{"formula": "hexagonal ordered Sc2In0.5Ga0.5N", "sg": "P-6m2, no. 187", "case": "neutral antisite Ga on the N sublattice, 32-atom cell, μi = μi(pure element)", "xc": "PET-OMat-S (machine-learned potential)", "formation energy [eV]": 6.22}
{"formula": "InGa2N2As", "sg": "P3m1", "case": "neutral N-on-As antisite (site 1 of 2), 48-atom cell, from the pure elements", "xc": "LDA", "remark": "doubtful: it includes the strain energy of another functional's geometry", "formation energy [eV]": -0.82}
{"formula": "tetragonal Sr5Cu2O8", "sg": "I4/mmm, no. 139", "case": "neutral B interstitial, 45-atom cell, μi = μi(pure element)", "xc": "r2SCAN", "formation energy [eV]": -3.58}
{"formula": "hexagonal Ba4Mg2RhCu", "sg": "P-6m2, no. 187", "case": "neutral antisite Mg on the Cu sublattice, 32-atom cell, μi = μi(pure element)", "xc": "r2SCAN", "formation energy [eV]": 0.50}
{"formula": "tetragonal Ba2Au4ZnGe3", "sg": "P-4m2, no. 115", "case": "neutral Au-site vacancy (site 1 of 3), 30-atom cell, μi = μi(pure element)", "xc": "BEEF-vdW", "remark": "doubtful: it includes the strain energy of another functional's geometry", "formation energy [eV]": 0.74}
{"formula": "orthorhombic LaInPo2", "sg": "Amm2, no. 38", "case": "neutral Cu interstitial, 24-atom cell, μi = μi(pure element)", "xc": "optB86b-vdW", "remark": "doubtful: it includes the strain energy of another functional's geometry", "formation energy [eV]": 1.01}
{"formula": "orthorhombic TaW3S2Se6", "sg": "Pmm2, no. 25", "case": "neutral antisite W on the S sublattice, 24-atom cell, μi = μi(pure element)", "xc": "rVV10", "formation energy [eV]": 4.80}
{"formula": "La10Ge3As3", "sg": "P31m", "case": "neutral La vacancy (next to 3 As, 3 Ge and 8 La), 48-atom cell, from the pure elements", "xc": "HSE06", "remark": "doubtful: it includes the strain energy of another functional's geometry", "formation energy [eV]": 1.38}
{"formula": "Mg6Ga5N", "sg": "R-3c", "case": "neutral Ga-on-Mg antisite, 24-atom cell, from the pure elements", "xc": "PET-MAD-S 1.6 (machine-learned potential)", "formation energy [eV]": 1.06}
{"formula": "Ba3ZrTa2O9", "sg": "P4/mmm", "case": "neutral O vacancy (site 3 of 4), 30-atom cell, from the pure elements", "xc": "MACE-MPA-0 (machine-learned potential)", "formation energy [eV]": 5.82}
{"formula": "triclinic Ba5As2", "sg": "P-1, no. 2", "case": "neutral Ba-site vacancy (3-fold site), As-rich environment, 28 atoms per supercell", "xc": "SevenNet-l3i5 (machine-learned potential)", "formation energy [eV]": -0.93}
{"formula": "Sc2ZrO", "sg": "Cmmm", "case": "neutral O vacancy, 36-atom cell, from the pure elements", "xc": "PBEsol", "formation energy [eV]": 6.16}
{"formula": "Hf2NbAl", "sg": "P4/mmm", "case": "neutral Nb-on-Al antisite, 32-atom cell, from the pure elements", "xc": "HSE06", "remark": "doubtful: it includes the strain energy of another functional's geometry", "formation energy [eV]": 1.71}
{"formula": "monoclinic ordered SnS0.75SeTe0.25", "sg": "Pm, no. 6", "case": "neutral S-site vacancy (site 3 of 3), 24-atom cell, μi = μi(pure element)", "xc": "mBEEF", "remark": "doubtful: it includes the strain energy of another functional's geometry", "formation energy [eV]": 1.42}
{"formula": "monoclinic In7As2Sb5", "sg": "C2/m, no. 12", "case": "neutral Sb-site vacancy (site 2 of 3), 42-atom cell, μi = μi(pure element)", "xc": "r2SCAN+rVV10", "formation energy [eV]": 0.44}
{"formula": "hexagonal CsZnAs", "sg": "P63/mmc, no. 194", "case": "neutral F interstitial, 24-atom cell, μi = μi(pure element)", "xc": "BLYP", "formation energy [eV]": -3.95}